{"compound": "one In atom on free-standing graphene with a single C vacancy under 2% biaxial tensile strain", "method": "rev-vdW-DF2 on r²SCAN+rVV10 geometries", "remark": "not checked against measurements; assumes that the spin changes freely", "trans-sheet penetration energy barrier measured from the as-landed position [eV]": 3.02}
{"compound": "one Ca atom on free-standing 1H-MoS2 single layer with one column of S (upper and lower) substituted by O", "method": "r²SCAN+rVV10", "remark": "not checked against measurements; assumes that the spin changes freely", "trans-sheet penetration energy barrier measured from the as-landed position [eV]": 5.79}
{"compound": "single Zr atom on unsupported 1H-phase WS2 monolayer with one substitutional O at an upper-face S site", "method": "HSE06+rVV10 on r²SCAN+rVV10 geometries", "remark": "not checked against measurements; assumes that the spin changes freely", "ΔE‡ for downward passage through the sheet, relative to the landing site on the upper face [eV]": 3.55, "Eb(bottom→top) through the sheet, referenced to the landing site [eV]": 2.21}
{"compound": "single Bi atom on unsupported 1H-phase MoTe2 monolayer with one substitutional O at an upper-face Te site", "method": "RPBE on r²SCAN+rVV10 geometries", "remark": "not checked against measurements; assumes that the spin changes freely", "ΔE‡ for downward passage through the sheet, relative to the landing site on the upper face [eV]": 3.18, "Eb(bottom→top) through the sheet, referenced to the landing site [eV]": 3.19}
{"compound": "one S atom on free-standing monolayer 1H-WS2 with two S vacancies, one in each face and as close as they can be", "method": "rev-vdW-DF2 on r²SCAN+rVV10 geometries", "remark": "r2SCAN+rVV10 missed the one such barrier measured; bonds of the sheet break open; only between two bound sites, not for getting free; assumes that the spin changes freely; leaving the opening costs more; changing places with one of the sheet's atoms may be far easier; partly strain, at r2SCAN+rVV10's lattice constant", "energy barrier from its landing spot through the sheet to the opposite side [eV]": 3.48}